Calculated properties

α-cristobalite SiO2(101) surface with 4.9 single silanol groups/nm², reaction Sn-O-H* + TiCl4 → Sn-O-TiCl3* + HCl (next cycle's ligand exchange; following O-H* + SnCl4 → O-SnCl3* + HCl and then O-SnCl3* + H2O → O-SnCl2(OH)* + HCl and then O-SnCl2(OH)* + H2O → O-SnCl(OH)2* + HCl and then O-SnCl(OH)2* + H2O → O-Sn(OH)3* + HCl; the grafted Sn is bonded to one O and one OH of the surface), in-plane supercell area of 1.63 nm² | RPBE//r²SCAN+rVV10 (remark: r2SCAN+rVV10 missed its lab check on barriers; a lower path may exist; the starting surface has a lower form) | energy barrier relative to the adsorbed reactants: 0.70 eV | barrier height measured from the separated reactants: 0.47 eV | reverse activation energy relative to the adsorbed products: 0.28 eV | overall barrier for reaction and desorption, taken as the largest uphill energy difference from any earlier to any later state: 0.70 eV